Calculated properties

| formula | symmetry | system | method | maximum PM-phase persistent d-shell moment [μB] | largest instantaneous d-electron local moment [μB] |
|---|---|---|---|---|---|
| GaMn | R-3m | vanadium substitutional on Mn (site 1 of 3), 1 of 13 replaced | PBEsol+DMFT | 2.768 | 3.150 |